formula  space group  functional  volume [Å³/atom]
Al5 Nb1  Amm2  HSE03  16